Simulation summary

compound & case & method & remark & quadrupole coupling C_Q of ⁶⁷Zn [MHz] \\
\hline
low-density amorphous InGaZnO4 (5.24 g/cm³) & Zn atom (bonded to 4 O at 1.93 to 2.04 Å), defect-free quenched configuration #4 & LAK on r2SCAN geometries & such values missed their lab check; a learned potential made the glass & 17.6 \\